First-principles data

1. MoNi3 (Pmmn), (001) surface, sites: 1: RPA, on RPBE's structures RPA adsorption energy of N -0.66 eV